First-principles data

crystal & space group & case & functional & result \\
\hline
HfGeSi4N8 & No. 160 & (10-10) biaxial strain, ε∥ = -3%, ε⊥ = 0 & optB88-vdW & theoretical band gap 1.67 eV \\
HfSeTe & No. 156 & - & PBE+D3(BJ) & density of states within about 0.2 eV of the Fermi level 0.227 states/eV per atom \\